DFT results

* TiN(111) covered by 2/3 ML O + 1/3 ML OH, both on the N sites that continue the bulk lattice, N atom (in C6H20N3Sn, which has no bond to the surface; bonded to H, 2 C and Sn; donating an H bond to O; one of 2 alike) of reacted Sn(NMe2)4 (split into C6H20N3Sn (with H2 from the slab, with no bond to the surface) and C2H7N (with H from the slab, with no bond to the surface)), areal coverage of 1.08 per square nanometer: r2SCAN ΔSCF on r2SCAN+rVV10 geometries (remark: its lab check passed, but had no case like this; an idealized termination; other products may be lower) N 1s initial-state shift vs. the substrate line 0.92 eV